{"formula": "MoCo2Ni", "sg": "Fmmm", "xc": "HSE06", "volume [Å³ per atom]": 11}
{"formula": "MgLaNi2As2", "sg": "P-3m1", "xc": "GGA-PBEsol", "remark": "without LO-TO splitting", "highest zone-center phonon frequency [cm⁻¹]": 287}
{"formula": "ordered ScOCl0.5Br0.5", "sg": "Pmm2, No. 25", "case": "2D slab, 3 layers", "xc": "N12", "remark": "doubtful", "electron affinity [eV]": 4.7}
{"formula": "Al2InSb3", "sg": "Cc, No. 9", "case": "(010) facet, 13.3 Å film", "xc": "GGA-PBEsol", "theoretical smallest direct gap [eV]": 1.082}
{"formula": "ordered WS1.5Te0.5", "case": "2D slab", "xc": "HSE06", "lattice constant a [Å]": 3.247, "lattice constant b [Å]": 5.584, "height between the outermost atoms [Å]": 3.482}
{"formula": "AlB2-type YSi2", "case": "(10-11) facet, 10.4 Å film", "xc": "r²SCAN", "surface energy [J/m²]": 0.6}
{"formula": "CrCu2S4", "sg": "I-42m, No. 121", "case": "2D slab, 1 layer", "xc": "r2SCAN+rVV10", "mean distance to the nearest neighbour [Å]": 2.160, "height between the outermost atoms [Å]": 2.556, "lattice constant a [Å]": 5.215}
{"formula": "Y2ScAu", "sg": "Imm2", "case": "(010) surface, 7.6 Å film", "xc": "r²SCAN", "work function [eV]": 3.4}